DFT results

Formula & Case & Functional & Remark & Result \\
\hline
AlN(0001), with NH2 on three in four of the top Al atoms and NH3 on the rest, carrying the product of Ru(PhEt)(Et-chd) → Ru(PhEt)* + Et-chd & reaction Ru(PhEt)* + H2 → RuH(PhEt·H)*, 1.00 nm² cell & rev-vdW-DF2//r²SCAN+rVV10 & not checked against measurements; a higher saddle may lie on the way; a lower path may exist; a structure isn't fully relaxed; includes a rearrangement of the surface; the polar slab has an unscreened field; the precursor's own reaction is doubtful & transition-state energy relative to the adsorbed state 0.95 eV \\
Si(100)-(2×1), with one H on each dimer atom, carrying the product of Si-H* + Ru(EtCp)(dmpd) → Si-Ru(EtCp)* + Hdmpd & reaction Ru(EtCp)* + H2 → RuH* + EtCpH, 1.18 nm² cell & rev-vdW-DF2//r²SCAN+rVV10 & not checked against measurements; the reference surface relaxed to a lower form; the saddle may be that of another motion & transition-state energy relative to the adsorbed state 0.43 eV; apparent activation energy relative to the separated reactants 0.16 eV; max ΔE‡ from a minimum on the path 0.98 eV \\
clean TiN(100) & MoCl5 adsorbed on a full inhibitor layer of pentanenitrile (bound by BuCN → C5H8N* + ½ H2; 2.8 per nm²), less one molecule per cell,, 1.78 nm² cell & transition-state theory on rev-vdW-DF2//r²SCAN+rVV10 & not checked against measurements; its electronic state is in doubt; with estimated vibrations & Arrhenius activation energy for molecular desorption (400 °C) 4.73 eV; log10 of the rate constant for non-dissociative desorption in s⁻¹ at 250 °C -26.3; log10 of the rate constant for non-dissociative desorption in s⁻¹ at 400 °C -16.1; log10 of the rate constant for non-dissociative desorption in s⁻¹ at 550 °C -9.7 \\
amorphous Ta2O5 with 4.7 OH per nm² & reaction O-H* + Ru(PhEt)(Et-chd) → O-Ru(Et-chd)(PhEt·H)* (Ru(PhEt)(Et-chd) = (1-ethyl-1,4-cyclohexadiene)(ethylbenzene)ruthenium), 1.27 nm² cell, gas at 10 Pa & transition-state theory on rev-vdW-DF2//r²SCAN+rVV10 & this method missed its lab check on sticking probabilities; a lower path may exist; one patch of a glass that a learned potential made; the path runs on past a lower product; the product can fall back, so it assumes a further step that takes 1 s; the slab has a lower form; with estimated vibrations & log₁₀ of the net reaction rate per surface site (s⁻¹) at 150 °C, side reactions ignored -10.6; log₁₀ of the net reaction rate per surface site (s⁻¹) at 250 °C, side reactions ignored -11.7; log₁₀ of the net reaction rate per surface site (s⁻¹) at 350 °C, side reactions ignored -12.5; log₁₀ of the net reaction rate per surface site (s⁻¹) at 450 °C, side reactions ignored -13.0 \\
methylated amorphous SiO2 (a model of SiOCH), with 2.8 Si-CH3 and 1.4 OH per nm² & reaction AlH3(NMe3) → AlH3* + NMe3 (AlH3(NMe3) = trihydrido(trimethylamine)aluminium) at a full inhibitor layer of (dimethylamino)trimethylsilane (bound by SiMe3(NMe2) + H* → SiC3H9* + C2H7N; 0.7 per nm²), 1.45 nm² cell, gas at 10 Pa & transition-state theory on ωB97M-V//r²SCAN+rVV10 & not checked against measurements; one patch of a glass that a learned potential made; the slab may have a lower form; with estimated vibrations & log10 of the desorption rate constant of the gaseous product in s⁻¹ at 250 °C 12.8 \\
amorphous HfO2 with 6.7 OH/nm² & reaction O-H* + Hf(OtBu)4 → O-Hf(OtBu)3* + tBuOH (Hf(OtBu)4 = tetrakis(tert-butoxo)hafnium) at a full inhibitor layer of (dimethylamino)trimethylsilane (bound by SiMe3(NMe2) + H* → SiC3H9* + C2H7N; 2.5 per nm²), 1.19 nm² cell, gas at 10 Pa & transition-state theory on optB88-vdW//r²SCAN+rVV10 & not checked against measurements; a surface atom is drawn up, over an unknown barrier; an unconfirmed saddle; crowded by its periodic images; one patch of a glass that a learned potential made; the top may be a constrained point on the way into the layer; with estimated vibrations & log₁₀ of the net reaction rate per surface site (s⁻¹) at 150 °C, side reactions ignored -6.7; log₁₀ of the net reaction rate per surface site (s⁻¹) at 250 °C, side reactions ignored -6.7; log₁₀ of the net reaction rate per surface site (s⁻¹) at 350 °C, side reactions ignored -6.6 \\
amorphous Si3N4 with 4.3 NH2 and 4.3 NH per nm², carrying the product of N-H* + Ru(dmpd)2 → N-Ru(dmpd)* + Hdmpd & H2 adsorbed, 1.16 nm² cell & optB88-vdW//r²SCAN+rVV10 & not checked against measurements; one patch of a glass that a learned potential made; the precursor's own reaction is doubtful; the slab has a lower form & non-dissociative adsorption energy (negative if bound) -0.07 eV \\
bare W(110) surface & MoF6 adsorbed on a full inhibitor layer of butanal (bound by butanal → C4H7O* + ½ H2; 4.0 per nm²), 1.48 nm² cell, gas at 10 Pa & transition-state theory on r²SCAN+rVV10 & not checked against measurements; the adsorbed precursor is ionized, so this holds only at about one per cell; with estimated vibrations & common logarithm of the fraction of sites occupied by the intact molecule at equilibrium at 400 °C, disregarding reactions -3.5 \\
product state of O-H* + Ru(EtCp)(NC4H4) → O-Ru(EtCp)* + pyrrole on a-Al2O3 at 7.2 OH nm⁻² & reaction Ru(EtCp)* + H2 → RuH(EtCp)* + H* (with that H on an atom that held the fragment), 1.11 nm² cell, gas at 10 Pa & transition-state theory on rev-vdW-DF2//r²SCAN+rVV10 & not checked against measurements; one patch of a glass that a learned potential made; the precursor's own reaction is doubtful; the product can fall back, so it assumes a further step that takes 1 s; the reference surface relaxed to a lower form; the slab has a lower form & log₁₀ of the net reaction rate per surface site (s⁻¹) at 150 °C, side reactions ignored -20.3; log₁₀ of the net reaction rate per surface site (s⁻¹) at 250 °C, side reactions ignored -18.5; log₁₀ of the net reaction rate per surface site (s⁻¹) at 350 °C, side reactions ignored -17.2; log₁₀ of the net reaction rate per surface site (s⁻¹) at 450 °C, side reactions ignored -16.3 \\
bare Ru(0001) surface & bis(acetylacetonato)dicarbonylruthenium adsorbed on a full inhibitor layer of butanethiol (bound by BuSH → C4H9S* + ½ H2; 5.7 per nm²), 1.57 nm² cell & transition-state theory on r²SCAN+rVV10 & not checked against measurements; with estimated vibrations & log10 of the rate constant for non-dissociative desorption in s⁻¹ at 150 °C 12.7 \\
bare Cu(111) surface & reaction Ru(PhEt)(Et-chd) → Ru(PhEt)* + Et-chd* (Ru(PhEt)(Et-chd) = (1-ethyl-1,4-cyclohexadiene)(ethylbenzene)ruthenium) at a full inhibitor layer of aniline (bound by aniline → C6H6N* + ½ H2; 5.4 per nm²), less one molecule per cell,, 1.48 nm² cell, gas at 10 Pa & transition-state theory on optB88-vdW//r²SCAN+rVV10 & not checked against measurements; a surface atom is drawn up, over an unknown barrier; from a constrained structure, not a true saddle; the final products' energy is unknown; the inhibitors move aside, over an unknown barrier; with estimated vibrations & log₁₀ of the net reaction rate per surface site (s⁻¹) at 150 °C, side reactions ignored -26.0; log₁₀ of the net reaction rate per surface site (s⁻¹) at 250 °C, side reactions ignored -20.9; log₁₀ of the net reaction rate per surface site (s⁻¹) at 350 °C, side reactions ignored -17.5 \\
wurtzite CoO(0001) with 5.7 bridging OH per nm² (a model of cobalt's native oxide), carrying the product of O-H* + Mo(NMe2)4 → O-Mo(NMe2)3* + HNMe2 & reaction Mo(NMe2)3* + H2 → MoH(NMe2)2* + HNMe2, 1.40 nm² cell & r²SCAN+rVV10 & the precursor's own reaction is doubtful; the reference surface relaxed to a lower form & Bader atomic charge of the Co atom taking part in the reaction, at the transition state 1.16 e; Bader atomic charge of the Mo atom taking part in the reaction, at the transition state 2.29 e; Bader atomic charge of the N atom taking part in the reaction, at the transition state -1.14 e \\
amorphous InGaZnO4 with 6.9 OH per nm² & reaction O-H* + RuO4 → O-RuO3(OH)*, 1.16 nm² cell, gas at 10 Pa & transition-state theory on rev-vdW-DF2//r²SCAN+rVV10 & this method missed its lab check on sticking probabilities; one patch of a glass that a learned potential made; the slab has a lower form; with estimated vibrations & lg(k/s⁻¹) for the reaction starting from the adsorbed state, 250 °C 2.7 \\
amorphous MoO3 with 4.1 OH per nm² (a model of molybdenum's native oxide), carrying the product of O-H* + Ru(EtCp)(NC4H4) → O-Ru(EtCp)* + pyrrole & H2 adsorbed, 1.46 nm² cell & HSE06-D3(BJ)//r²SCAN+rVV10 & not checked against measurements; one patch of a glass that a learned potential made; the precursor's own reaction is doubtful & non-dissociative adsorption energy (negative if bound) -0.13 eV \\
bare Mo(110) surface & bis(cyclopentadienyl)cobalt adsorbed, 1.12 nm² cell & transition-state theory on r²SCAN+rVV10 & crowded by its periodic images; the adsorbed molecule has a nearly broken bond & Arrhenius activation energy for molecular desorption (250 °C) 4.52 eV; log10 of the frequency factor for molecular desorption in s⁻¹ at 250 °C 20.2; log10 of the rate constant for non-dissociative desorption in s⁻¹ at 150 °C -33.7; log10 of the rate constant for non-dissociative desorption in s⁻¹ at 250 °C -23.4; log10 of the rate constant for non-dissociative desorption in s⁻¹ at 350 °C -16.4; log10 of the rate constant for non-dissociative desorption in s⁻¹ at 450 °C -11.4 \\
Si0.5Ge0.5(100)(2×1) at 1 ML H coverage (one H on each dimer atom) & reaction Ge-H* + MoOCl4 → Ge-MoOCl3* + HCl, 1.22 nm² cell, gas at 10 Pa & transition-state theory on HSE06-D3(BJ)//r²SCAN+rVV10 & not checked against measurements; its electronic state is in doubt; one random arrangement of the alloy; with estimated vibrations & Ea,des of the gaseous product at 250 °C (Arrhenius) 0.15 eV; log10 of the desorption rate constant of the gaseous product in s⁻¹ at 250 °C 12.5 \\
bare Rh(111) & tricarbonyl(trimethylenemethane)ruthenium adsorbed on a full inhibitor layer of aniline (bound by aniline → C6H6N* + ½ H2; 3.0 per nm²), less one molecule per cell,, 0.99 nm² cell & transition-state theory on optB88-vdW//r²SCAN+rVV10 & not checked against measurements; its electronic state is in doubt; r2SCAN+rVV10's magnetism here may be an artefact; with estimated vibrations & Arrhenius activation energy for molecular desorption (250 °C) 0.75 eV; log10 of the rate constant for non-dissociative desorption in s⁻¹ at 150 °C 8.7; log10 of the rate constant for non-dissociative desorption in s⁻¹ at 250 °C 10.4; log10 of the rate constant for non-dissociative desorption in s⁻¹ at 350 °C 11.5 \\
Ru(0001) surface covered by disordered RuO2 with 3.8 OH/nm² (Ru native-oxide model) & reaction O-H* + HfCp(OMe)3 → O-Hf(OMe)3* + CpH (HfCp(OMe)3 = (cyclopentadienyl)trimethoxohafnium), 1.57 nm² cell, gas at 10 Pa & transition-state theory on optB88-vdW//r²SCAN+rVV10 & r2SCAN+rVV10 missed its lab check on sticking probabilities; includes a change of the surface's moments; includes a rearrangement of the surface; its electronic state is in doubt; one patch of a glass that a learned potential made; with estimated vibrations & lg(k/s⁻¹) for the reaction starting from the adsorbed state, 250 °C 0.5 \\
amorphous MoO3 with 4.1 OH per nm² (a model of molybdenum's native oxide) versus amorphous SiO2 with 4.1 OH per nm² & initial uptake of bis(cyclopentadienyl)dihydridomolybdenum with no inhibitor, precursor at 10 Pa & transition-state theory on rev-vdW-DF2//r²SCAN+rVV10 (no better than guessing on published processes) & this method missed its lab check on sticking probabilities; first steps on ideal surfaces, not a film's selectivity; one patch of a glass that a learned potential made; the limits are for a further step that takes 1 s or no time; the slab has a lower form; this approach missed its lab check on selectivity; uptake on SiO2 may be too high; uptake on oxidised Mo is rough & lower bound on log₁₀(r_Mo,ox/r_SiO2) for oxidized Mo at 150 °C -6.1; lower bound on log₁₀(r_Mo,ox/r_SiO2) for oxidized Mo at 250 °C -7.7; lower bound on log₁₀(r_Mo,ox/r_SiO2) for oxidized Mo at 350 °C -6.7; upper limit of the base-10 logarithm of the uptake rate on oxidised molybdenum relative to SiO2 at 350 °C 5.9 \\
4H-SiC(0001), with one H on each top Si atom & reaction Si-H* + HfCp(NMe2)3 → Si-Hf(C5H5)(NMe2)2* + HNMe2 (HfCp(NMe2)3 = (cyclopentadienyl)tris(dimethylamido)hafnium), 0.98 nm² cell & r²SCAN+rVV10 & this method missed its lab check on barriers; from a constrained structure, not a true saddle; on the hexagonally stacked one of this polytype's two terraces & transition-state energy relative to the adsorbed state 1.80 eV; apparent activation energy relative to the separated reactants 1.20 eV \\